Calculated properties

Within r2SCAN+rVV10, BaAg2GeTe3S (P1) is found to have an absolute value of eQV_zz/h at the germanium nucleus of 7.94 MHz, a highest ν_NQR(Ge) of 1.27 MHz, an EFG Vzz (S) of 12.7 ×10²¹ V/m², a S-site field-gradient asymmetry parameter of 0.67, an absolute value of eQV_zz/h at the sulfur nucleus of 21.2 MHz and a highest ν_NQR(S) of 11.4 MHz.
Sc₄NiPd₂ (R3̄m) was studied in DFT-r2SCAN, where its absolute value of eQV_zz/h at the palladium nucleus equals 16.5 MHz and its highest ν_NQR(Pd) equals 4.96 MHz.
Within DFT-r2SCAN, EuHBr (P4/nmm) is found to have an absolute value of eQV_zz/h at the hydrogen nucleus of 0.0011 MHz, a highest ν_NQR(H) of 0.0008 MHz, an EFG Vzz (Br) of -1.38 ×10²¹ V/m², a Br-site field-gradient asymmetry parameter of 0.00, an absolute value of eQV_zz/h at the bromine nucleus of 10.3 MHz and a highest ν_NQR(Br) of 5.16 MHz.
betaII-Li₂ZnSiO₄ was studied in DFT-r2SCAN, where its absolute value of eQV_zz/h at the zinc nucleus equals 6.81 MHz, its highest ν_NQR(Zn) equals 1.80 MHz, its EFG Vzz (Si) equals 0.27 ×10²¹ V/m² and its Si-site field-gradient asymmetry parameter equals 0.07.
CeAgTeS (R3̄m) was studied in r2SCAN+rVV10, where its absolute value of eQV_zz/h at the sulfur nucleus equals 1.32 MHz and its highest ν_NQR(S) equals 0.662 MHz.
Within DFT-r2SCAN, ordered CaHf₀.₅Zr₀.₅N₂ (P2/m) is found to have an absolute value of eQV_zz/h at the zirconium nucleus of 13.5 MHz and a highest ν_NQR(Zr) of 4.06 MHz.
BaCuGa₃ (Cmcm) was studied in DFT-r2SCAN, where its absolute value of eQV_zz/h at the copper nucleus equals 12.2 MHz and its highest ν_NQR(Cu) equals 6.18 MHz.
Within DFT-r2SCAN, Mg₂GeO₄ (Fddd) is found to have an absolute value of eQV_zz/h at the germanium nucleus of 28.4 MHz, a highest ν_NQR(Ge) of 4.64 MHz, an EFG Vzz (O) of 7.55 ×10²¹ V/m², an O-site field-gradient asymmetry parameter of 0.44, an absolute value of eQV_zz/h at the oxygen nucleus of 4.67 MHz and a highest ν_NQR(O) of 1.35 MHz.
Within r2SCAN+rVV10, RbLiSnO₂ (C2/m) is found to have an absolute value of eQV_zz/h at the lithium nucleus of 0.150 MHz, a highest ν_NQR(Li) of 0.076 MHz, an EFG Vzz (Sn) of -29.5 ×10²¹ V/m² and a Sn-site field-gradient asymmetry parameter of 0.12.
Within DFT-r2SCAN, Ti₄NbMn (C2/m) is found to have an absolute value of eQV_zz/h at the manganese nucleus of 22.7 MHz and a highest ν_NQR(Mn) of 6.82 MHz.
Y6AlSb2 (P-62m) was studied in r2SCAN+rVV10, where its absolute value of eQV_zz/h at the antimony nucleus equals 25.5 MHz and its highest ν_NQR(Sb) equals 7.64 MHz.
Within DFT-r2SCAN, ScTi2ZnC (P4/mmm) is found to have an absolute value of eQV_zz/h at the titanium nucleus of 81.5 MHz, a highest ν_NQR(Ti) of 17.4 MHz, an EFG Vzz (Zn) of 0.58 ×10²¹ V/m², a Zn-site field-gradient asymmetry parameter of 0.00, an absolute value of eQV_zz/h at the zinc nucleus of 1.70 MHz and a highest ν_NQR(Zn) of 0.510 MHz.
SrPd₄CuSb₂ (R3̄m) was studied in DFT-r2SCAN, where its absolute value of eQV_zz/h at the copper nucleus equals 7.63 MHz and its highest ν_NQR(Cu) equals 3.82 MHz.
Cs₂BiBr₅ (Pnma) was studied in r2SCAN+rVV10, where its absolute value of eQV_zz/h at the bismuth nucleus equals 188 MHz and its highest ν_NQR(Bi) equals 31.1 MHz.
KNiCoCl₆ (P312) was studied in r2SCAN+U+rVV10, where its absolute value of eQV_zz/h at the nickel nucleus equals 1.80 MHz, its highest ν_NQR(Ni) equals 0.898 MHz, its EFG Vzz (Co) equals -0.76 ×10²¹ V/m², its Co-site field-gradient asymmetry parameter equals 0.00, its absolute value of eQV_zz/h at the cobalt nucleus equals 7.74 MHz and its highest ν_NQR(Co) equals 1.66 MHz.
Ba2SrWO6 (R-3) was studied in DFT-r2SCAN, where its absolute value of eQV_zz/h at the oxygen nucleus equals 0.453 MHz and its highest ν_NQR(O) equals 0.124 MHz.
Within DFT-r2SCAN, Sr2Mg2Al15 (R-3m) is found to have an absolute value of eQV_zz/h at the magnesium nucleus of 0.779 MHz and a highest ν_NQR(Mg) of 0.234 MHz.
CsThTe₂Br (P2₁/m) was studied in r2SCAN+rVV10, where its absolute value of eQV_zz/h at the thorium nucleus equals 478 MHz, its highest ν_NQR(Th) equals 143 MHz, its EFG Vzz (Br) equals 6.87 ×10²¹ V/m², its Br-site field-gradient asymmetry parameter equals 0.46, its absolute value of eQV_zz/h at the bromine nucleus equals 51.3 MHz and its highest ν_NQR(Br) equals 26.5 MHz.
C18H24Br4I2S8 (C2/m) was studied in r2SCAN+rVV10, where its absolute value of eQV_zz/h at the bromine nucleus equals 336 MHz and its highest ν_NQR(Br) equals 168 MHz.
Within DFT-r2SCAN, Ca2Ir3ZnAl4 (P-4m2) is found to have an absolute value of eQV_zz/h at the zinc nucleus of 13.3 MHz and a highest ν_NQR(Zn) of 4.00 MHz.
Sr6InGa (I4/mmm) was studied in DFT-r2SCAN, where its absolute value of eQV_zz/h at the gallium nucleus equals 9.14 MHz and its highest ν_NQR(Ga) equals 4.57 MHz.
K2SrIn7 (Cmcm) was studied in DFT-r2SCAN, where its absolute value of eQV_zz/h at the strontium nucleus equals 10.5 MHz and its highest ν_NQR(Sr) equals 1.74 MHz.
Ti₂NiIr₂AgAl₂ (P4̄m2) was studied in DFT-r2SCAN, where its absolute value of eQV_zz/h at the aluminum nucleus equals 0.326 MHz and its highest ν_NQR(Al) equals 0.089 MHz.
Within r2SCAN+rVV10, Cs₃HICl (P2₁/m) is found to have an absolute value of eQV_zz/h at the iodine nucleus of 27.2 MHz, a highest ν_NQR(I) of 7.98 MHz, an EFG Vzz (Cl) of -0.56 ×10²¹ V/m², a Cl-site field-gradient asymmetry parameter of 0.20, an absolute value of eQV_zz/h at the chlorine nucleus of 1.10 MHz and a highest ν_NQR(Cl) of 0.556 MHz.